First-principles data

crystal	symmetry	system	method	remark	E_surf [J/m^2]
Ta4Nb4Mo (100)	I4/mmm	9.8 Å thin film	r2SCAN+SOC	doubtful: it includes the strain energy of another functional's geometry	2.7
SrCa3Zn2	P4mm	(110) surface, 7.9 Å film	HISS	doubtful: it includes the strain energy of another functional's geometry	0.5
CrB-type YGe (100)	-	6.4 Å thin film	DFT-r2SCAN	-	1.6
Y8Al (110)	I4/mmm	14.8 Å thin film	DFT-PBEsol	-	1.1
Pt2Cu (001)	I4/mmm	16.7 Å thin film	LDA+SOC	-	2.4
Sc4NiCu3 (110)	P4/mmm	6.7 Å thin film	HISS	doubtful: it includes the strain energy of another functional's geometry	1.4
Y6Au5Sn (010)	Cmmm	7.6 Å thin film	DFT-r2SCAN	-	1.1
Sc8AgGa2 (110)	C2/m	13.3 Å thin film	HSE12	doubtful: it includes the strain energy of another functional's geometry	1.4
MgScGa (001)	Pnma	16.6 Å thin film	DFT (LDA)	doubtful: it includes the strain energy of another functional's geometry	1.4
Ba2MgH6	Fm-3m	(111) surface, 13.8 Å film	PET-MAD-S 1.6 (machine-learned potential)	-	0.3
Ba2P	Fd-3m	(001) surface, 6.6 Å film	DFT-PBEsol	-	0.3
LiNd2O3H (010)	Immm	7.3 Å thin film	DFT-r2SCAN	-	1.1
beta-diniobium carbide (10-10)	P-31m	6.2 Å thin film	DFT-r2SCAN	-	3.1
Y5CuGa4 (110)	P4/mmm	7.4 Å thin film	DFT-HSE06	doubtful: it includes the strain energy of another functional's geometry	1.1
LiCaBi	Pnma	(100) surface, 11.5 Å film	DFT-PBEsol	doubtful: the cell's symmetry or starting geometry may have kept it from a lower structure	0.9
Ba6PtAs2	C2/m	(010) surface, 6.9 Å film	rMS-RPBEl	doubtful: it includes the strain energy of another functional's geometry	0.4